Computed values

Q: What does r2SCAN give for Zr2Au3 in P4/nmm?
A: The NN Zr–Au separation is 2.89 Å and the minimum Au–Au interatomic distance is 2.90 Å.

Task: estimate the r2SCAN result for NbPtSi in Pnma.
Answer: 4d-projected electron count per Nb site in the occupied bands 4.4, occupied Nb 4d band center relative to the Fermi level -2.83 eV, 5d-projected electron count per Pt site in the occupied bands 8.9, occupied Pt 5d band center relative to the Fermi level -4.95 eV, 3p-projected electron count per Si site in the occupied bands 2.9 and occupied Si 3p band center relative to the Fermi level -4.81 eV